We ran r2SCAN+rVV10 on an S atom (bonded to 2 C, and to Si of the surface) of intact adsorbed thiophene on clean (010) face of orthorhombic NiSi (Pnma, shortest axis b) (at a coverage of 0.89/nm²) (remark: the thin slab distorts; the surface is metastable, as it has a lower form) and found that its shortest S–C bond length is 1.78 angstrom, its longest S–C bond length is 1.86 angstrom, its d(S–Si_surf) is 2.47 angstrom and its z − z(top heavy atom of the adsorbate-free surface) is 2.0 angstrom.